First-principles data

## InGaSTe [P6̄m2, hexagonal], P_Te defect, on 1 of 8 sublattice sites
rVV10 results
remark: doubtful
total magnetic moment per cell: 0.186 Bohr magnetons
highest spin magnetic moment among all atomic sites: 0.023 Bohr magnetons

## In₂Ge₂O₇ [Fd3̄m, cubic], Rh_Ge defect, on 1 of 8 sublattice sites
r2SCAN+D3(BJ)-ATM results
total magnetic moment per cell: 1 Bohr magnetons
highest spin magnetic moment among all atomic sites: 0.600 Bohr magnetons

## Ca₆TiO₈ [Fm3̄m, cubic], neutral Ti_Ca defect, supercell size: 30 atoms
PBEsol results
total magnetic moment per cell: 1.999 Bohr magnetons
highest spin magnetic moment among all atomic sites: 1.140 Bohr magnetons

## Zn2In2O5 [R3m], N substituting for O (site 5 of 5), 1 in 20
r2SCAN+rVV10 results
total magnetic moment per cell: 1 Bohr magnetons
highest spin magnetic moment among all atomic sites: 0.528 Bohr magnetons

## CsRbLi4Sb2 [Pmm2], neutral Sb vacancy (site 2 of 2), 32-atom cell
HISS results
remark: doubtful
total magnetic moment per cell: 1 Bohr magnetons

## Ag2HfCl6, Pb substituting for Ag in a sheet, 1 in 8
r2SCAN+rVV10 results
remark: doubtful
total magnetic moment per cell: 0.500 Bohr magnetons
highest spin magnetic moment among all atomic sites: 0.069 Bohr magnetons

## CaLu₂O₄ [Cmcm, orthorhombic], Sb_Ca defect, on 1 of 4 sublattice sites
mBEEF results
total magnetic moment per cell: 1 Bohr magnetons
highest spin magnetic moment among all atomic sites: 0.358 Bohr magnetons

## BaPd₂S₄ [P2₁/m, monoclinic], Sb_S defect (next to 1 S), on 1 of 16 sublattice sites
vdW-DF2 results
total magnetic moment per cell: 1 Bohr magnetons
highest spin magnetic moment among all atomic sites: 0.503 Bohr magnetons

## MgCd₄Se₅ [I4̄, tetragonal], Sb_Se defect (next to 4 Cd), on 1 of 15 sublattice sites
PBEsol results
total magnetic moment per cell: 0.917 Bohr magnetons
highest spin magnetic moment among all atomic sites: 0.218 Bohr magnetons

## FeCoSn₄ [I422, tetragonal], neutral Sn_Fe defect, supercell size: 24 atoms
BEEF-vdW results
remark: doubtful
total magnetic moment per cell: 4.985 Bohr magnetons

## BaHfAs₂O₈ [C2/m, monoclinic], Cl_O defect (site 2 of 3), on 1 of 24 sublattice sites
OFR2 results
total magnetic moment per cell: 1 Bohr magnetons
highest spin magnetic moment among all atomic sites: 0.238 Bohr magnetons

## Mg2Y3CrS8 [R-3m], neutral H interstitial, 28-atom cell
PBEsol results
total magnetic moment per cell: 6.926 Bohr magnetons
highest spin magnetic moment among all atomic sites: 3.131 Bohr magnetons

## rock-salt SnSe, Fe_Sn defect, on 1 of 16 sublattice sites
PBEsol results
total magnetic moment per cell: 4.002 Bohr magnetons
highest spin magnetic moment among all atomic sites: 3.209 Bohr magnetons

## beta-cristobalite SiO₂ [I4̄2d, tetragonal], Bi_Si defect, 25% Bi doping
PBEsol results
total magnetic moment per cell: 1 Bohr magnetons
highest spin magnetic moment among all atomic sites: 0.265 Bohr magnetons

## Ba₂Bi₂Se₅ [P3̄m1, trigonal], neutral Bi_Se defect (next to 6 Ba), supercell size: 36 atoms
TASK results
total magnetic moment per cell: 0.947 Bohr magnetons

## Mg₂GaHg₅Te₈ [P1, triclinic], dopants on nearby sites
PBEsol results
remark: doubtful
total magnetic moment per cell: 0.495 Bohr magnetons
highest spin magnetic moment among all atomic sites: 0.056 Bohr magnetons
pair interaction energy E_int (negative values indicate attraction): 0.512 eV

## Ba₃CaRu₂O₉ [P3̄m1, trigonal]
PBEsol results
total magnetic moment per cell: 0.000 Bohr magnetons
highest spin magnetic moment among all atomic sites: 0.000 Bohr magnetons

## delafossite CuAlO2 [R-3m], Zr substituting for Cu, 1 in 16
PBEsol results
remark: doubtful: the moment doesn't fit the electron count, so bands are partly filled on this k-mesh
total magnetic moment per cell: 1.25 Bohr magnetons
highest spin magnetic moment among all atomic sites: 0.269 Bohr magnetons

## V₂AlF₉ [P3̄m1, trigonal], Ti_V defect, on 1 of 6 sublattice sites
r2SCAN results
total magnetic moment per cell: 11 Bohr magnetons
highest spin magnetic moment among all atomic sites: 1.813 Bohr magnetons

## MgAl₂O₄ [I4₁/amd, tetragonal], Pt_Al defect, on 1 of 8 sublattice sites
LAK results
total magnetic moment per cell: 1 Bohr magnetons
highest spin magnetic moment among all atomic sites: 0.630 Bohr magnetons

## CsB₂TaO₆ [Pmn2₁, orthorhombic], Re_Ta defect, on 1 of 4 sublattice sites
BEEF-vdW results
total magnetic moment per cell: 1.999 Bohr magnetons
highest spin magnetic moment among all atomic sites: 1.424 Bohr magnetons

## ZnV₂O₄ [R3m, rhombohedral], neutral Vac_Zn defect (4-fold site), supercell size: 28 atoms
N12 results
remark: doubtful: the run may have ended in a false, metastable or unconverged electronic or spin state
total magnetic moment per cell: 12.04 Bohr magnetons
highest spin magnetic moment among all atomic sites: 1.698 Bohr magnetons

## Ba₄N₂HBr [R3̄m, rhombohedral], neutral V_Ba defect (3-fold site), supercell size: 32 atoms
SCAN+rVV10 results
total magnetic moment per cell: 1.999 Bohr magnetons
highest spin magnetic moment among all atomic sites: 0.450 Bohr magnetons

## KNaMg₂P₂ [P4mm, tetragonal], neutral V_P defect (site 1 of 2), supercell size: 24 atoms
PBEsol+D3(BJ) results
remark: doubtful
total magnetic moment per cell: 0.000 Bohr magnetons
highest spin magnetic moment among all atomic sites: 0.000 Bohr magnetons

## CsRbMg₂Sb₂ [P4mm, tetragonal], neutral V_Mg defect, supercell size: 24 atoms
SCAN results
remark: doubtful: the moment doesn't fit the electron count, so bands are partly filled on this k-mesh
total magnetic moment per cell: 1.5 Bohr magnetons
highest spin magnetic moment among all atomic sites: 0.151 Bohr magnetons

## L12 PtCu₃, Co_Pt defect, on 1 of 8 sublattice sites
HSE12s results
remark: doubtful
total magnetic moment per cell: 1.99 Bohr magnetons

## CoP₂O₇ [C2, monoclinic], Cl_O defect (site 1 of 4), on 1 of 21 sublattice sites
r2SCAN results
total magnetic moment per cell: 14 Bohr magnetons
highest spin magnetic moment among all atomic sites: 3.232 Bohr magnetons

## AsNbO₄ [P1̄, triclinic], Si_As defect, on 1 of 6 sublattice sites
r2SCAN results
total magnetic moment per cell: 1 Bohr magnetons
highest spin magnetic moment among all atomic sites: 0.127 Bohr magnetons

## Cd₂Zn₂S₃Se [Fmm2, orthorhombic], Cu_Zn defect, 10% Cu doping
r2SCAN+rVV10 results
total magnetic moment per cell: 0.999 Bohr magnetons
highest spin magnetic moment among all atomic sites: 0.401 Bohr magnetons

## KBaSb [P31m, trigonal], neutral V_Ba defect, supercell size: 27 atoms
r2SCAN results
remark: doubtful: the moment doesn't fit the electron count, so bands are partly filled on this k-mesh
total magnetic moment per cell: 1.216 Bohr magnetons
highest spin magnetic moment among all atomic sites: 0.378 Bohr magnetons

## CrIr₂Rh [I4̄m2, tetragonal], neutral Cr_Rh defect, supercell size: 32 atoms
HSE06 results
remark: doubtful
total magnetic moment per cell: 23.36 Bohr magnetons

## LiVN₂ [I4̄2d, tetragonal], neutral vanadium antisite on the Li site, supercell size: 40 atoms
r2SCAN+rVV10 results
total magnetic moment per cell: 3.926 Bohr magnetons
highest spin magnetic moment among all atomic sites: 1.482 Bohr magnetons